crystal & symmetry & system & method & remark & work function [eV] & expt. \\
\hline
Au5Ta & C2/m, No. 12 & (110) slab, 11.1 Å thick layer & r2SCAN+rVV10 & - & 5.04 & - \\
Ga3RuY3Ge2 & P-62m, No. 189 & (10-10) slab, 11.9 Å thick layer & WC & - & 2.81 & - \\
GaCuSrN & P4/nmm, No. 129 & (100) slab, 15.0 Å thick layer & OFR2 & - & 2.72 & - \\
Co5NiGa6 & - & (010) film, about 12 Å thick ({110} on the underlying cubic axes), with Fe for the outermost Co & HSE06 & doubtful & 4.46 & - \\
AgTi2 & I4/mmm, No. 139 & (101) slab, 11.3 Å thick layer & HSE06 & - & 3.27 & - \\
AlAg2 & P4/nmm, No. 129 & (100) slab, 8.6 Å thick layer & MS-PBEl & - & 4.01 & - \\
GaAlAsSb & Cm & (010) surface, 5.3 Å film & HSE03 & - & 4.40 & - \\
Ga2PdPtZr2 & P-6m2, No. 187 & (11-20) slab, 4.5 Å thick layer & PBEsol & - & 4.46 & - \\
Hf2Ni4ZnAl & P-3m1 & (10-10) surface, 10.5 Å film & HSE06 & - & 3.74 & - \\
CuSc4Mg3 & P4/mmm, No. 123 & (110) slab, 6.9 Å thick layer & r2SCAN+D3(BJ) & - & 3.46 & - \\
Al3CuAg4 & P2/m, No. 10 & (110) slab, 4.9 Å thick layer & LDA & - & 4.59 & - \\
Hf4NbN4 & I4/m & (001) surface, 4.5 Å film & PBEsol & - & 2.84 & - \\
beta-FeB & Pnma & (001) surface, 4.0 Å film & LDA & - & 4.95 & FeB (Pnma): work function 3.6 eV \\
NiYMg2 & Cmcm, No. 63 & (010) slab, 9.9 Å thick layer & LDA & - & 3.16 & - \\
Sn3La4Sr2O2 & I4/mmm, No. 139 & (101) slab, 14.5 Å thick layer & HSE06 & - & 2.55 & - \\
In4CuPt2 & R-3m, No. 166 & (10-11) slab, 3.7 Å thick layer & BEEF-vdW & - & 4.14 & - \\